Calculated properties

* Cu4CaO3 [#46]: r2SCAN meta-GGA magnetic moment per atom 0.00 μ_B/atom
* CrLaC2 [#194]: r2SCAN meta-GGA ΔEf -0.08 eV per atom
* NbAu2BaS4 [#8]: r2SCAN meta-GGA magnetic moment per atom 0.00 μ_B/atom
* Ru2Fe3Nb2Ti3Sb5(1 5 0) surface [#44]: DFT (PBEsol) γ_surf 1.82 J m⁻²